Calculated properties

DFT (r2SCAN) run on InS (space group I4/mmm) finished: magnetic moment = 0.00 μB per atom
DFT (r2SCAN) run on CaYCoRuSi2 (space group P-4m2) finished: mean surface energy of the equilibrium shape = 0.90 J/m², share of the equilibrium shape on its main form of face = 58 %, flatness of the equilibrium shape = 2.99, elongation of the equilibrium shape = 1, sphericity of the equilibrium shape = 0.76, formation energy of a 5 nm particle = -0.513 eV per atom